alpha-quartz SiO2, hydrogen-tin pair (H_i–Sn_Si), spin state with total moment 0 μB for defect charge +1 and 1 μB for defect charge 0; HSE (remark: such energies were too low in their lab check); vertical emission energy for radiative electron capture at charge state +1: 1.66 eV; vertical photoionization energy for electron emission from charge state 0: 5.64 eV; classical (Franck-Condon) emission energy for radiative hole capture at charge 0: 2.18 eV; vertical photoionisation energy for hole release from charge state +1: 6.16 eV
beta-Ga2O3, vacancy-sulfur pair (VO–SO), at O sites with 3 Ga neighbors (average 1.91 Å) and 3 Ga neighbors (average 1.87 Å), spin moment 1 μB in the +1 charge state and 0 μB in the 0 charge state, with the +1 charge state in a metastable structure; DD-r²SCAN (remark: one charge is never the lowest (negative U); such values missed their lab check); vertical emission energy for radiative electron capture at charge state +1: 1.39 eV; vertical photoionization energy for electron emission from charge state 0: 3.97 eV